AlGaAs2 (001) [zincblende (100)] on cubic zinc sulfide (110) by r²SCAN+rVV10 with HSE06 band edges -> band offset VBM(film) − VBM(substrate) 1.26 eV, band offset CBM(film) − CBM(substrate) -0.395 eV
MgCu2 (100) covered by β-W (110), coincidence cell 3 by r²SCAN+rVV10 -> work of interfacial separation 3.90 J/m^2, minimum atom–atom distance between film and substrate 2.45 Å, ΔΦ (film relative to the substrate) 0.636 eV
Ca3Al2As4 in #15 by r²SCAN+rVV10 -> adhesion energy per unit area on Ag(001) calculated with r2SCAN+rVV10 0.97 J/m^2, r2SCAN+rVV10 interfacial energy with Ag(001) 1.00 J/m^2, wetting ratio with the silver (001) surface calculated using r2SCAN with the rVV10 van der Waals correction 0.38
magnesium oxide (100) covered by titanium silicon carbide (10-12) by r²SCAN+rVV10 -> minimum atom–atom distance between film and substrate 1.96 Å, interfacial dipole energy 1.31 eV
P63/mmc Co(0001) on P21/c As2Se3(010) by r²SCAN+rVV10 (remark: this method failed a lab check: work of separation) -> work of interfacial separation 1.59 J/m^2
Pmmn Ag3Sn(100) on Fm-3m Cu(111), fit 3 by r²SCAN+rVV10 -> work of interfacial separation 2.29 J/m^2, minimum atom–atom distance between film and substrate 2.53 Å, ΔΦ (film relative to the substrate) -0.467 eV
nickel (111)/ZrO2-terminated barium zirconate (001) stack by r²SCAN+rVV10 -> metal–substrate distance 2.19 Å
P63/mcm Hf5Al3N(10-10) on Fd-3m ZrMo2(100) by r²SCAN+rVV10 -> work of interfacial separation 4.24 J/m^2, minimum atom–atom distance between film and substrate 2.51 Å, ΔΦ (film relative to the substrate) 0.868 eV
vertical gallium selenide/ZnPS3 heterostructure of monolayers by HSE06 with r²SCAN's spin-orbit shift -> computed band gap of the bottom layer 3.43 eV, computed band gap of the top layer 2.98 eV
praseodymium (0001)/strontium tungstate (101) interface by r²SCAN+rVV10 with HSE06 band edges (remark: this method failed a lab check: a barrier's change between two metals on one substrate; 4f levels left out) -> Φ_Bn 0.715 eV, Φ_Bp 5.23 eV
titanium trialuminide (001) covered by Hf3Al3C5 (0001) by r²SCAN+rVV10 -> work of interfacial separation 3.00 J/m^2, minimum atom–atom distance between film and substrate 2.63 Å, ΔΦ (film relative to the substrate) -0.923 eV
beryllium contact to germanium (110) by r²SCAN with HSE06 band edges -> Φ_Bn 0.336 eV, Φ_Bp 0.317 eV
ruthenium dioxide (100) covered by niobium tetratelluride (110) by r²SCAN+rVV10 -> work of interfacial separation 0.401 J/m^2, minimum atom–atom distance between film and substrate 2.08 Å, ΔΦ (film relative to the substrate) -1.80 eV
bismuth oxychloride (001) covered by HgCdTe2 (100) [zincblende (110)] by r²SCAN+rVV10 -> work of interfacial separation 0.196 J/m^2, minimum atom–atom distance between film and substrate 3.60 Å, interfacial dipole energy -0.101 eV
Zr2Si on Ge(110) by r2SCAN -> interface energy E_int 0.317 J/m^2
Mg4Ta2O9 (0001) on cadmium telluride (111)B by r²SCAN+rVV10 with HSE06 band edges -> band offset VBM(film) − VBM(substrate) -2.90 eV, band offset CBM(film) − CBM(substrate) 1.70 eV
chalcopyrite BeSiAs2 by r²SCAN+rVV10 -> D_calc 4.13 g/cc, formation energy ΔE_cp relative to the most competing phases -118 meV atom⁻¹, crystal binding energy relative to isolated atoms 4.00 eV per atom
vertical MgPSe3/bismuth oxybromide heterostructure of monolayers by r²SCAN+rVV10 -> areal binding energy 11.1 meV/Å², d_int 3.52 Å, interface dipole potential step 0.0306 eV
MnFeGa in #62, (010) surface plane by r2SCAN -> E_surf 1.86 J/m^2
SiC2N4 (111) covered by Ti2AlC (0001) by r²SCAN+rVV10 -> minimum atom–atom distance between film and substrate 2.07 Å
rhombohedral alumina (0001) on molybdenum diselenide (0001) by r²SCAN+rVV10 with HSE06 band edges -> band offset VBM(film) − VBM(substrate) -2.50 eV, band offset CBM(film) − CBM(substrate) 4.30 eV
CuGeAs2 in I-42d by r2SCAN -> K_0 76 GPa
praseodymium bromide (10-11) on gallium arsenide (100), coincidence cell 4 by r²SCAN+rVV10 with HSE06 band edges (remark: 4f levels left out) -> band offset VBM(film) − VBM(substrate) -2.73 eV, band offset CBM(film) − CBM(substrate) 0.273 eV
CuAu (101)/molybdenum mononitride (10−10) stack by r²SCAN+rVV10 -> work of separation (WoS) 1.90 J/m^2, work of adhesion (limited to the metal's work of cohesion) 1.90 J/m^2, Young contact angle θ_Y 69.3 °, metal–substrate distance 1.87 Å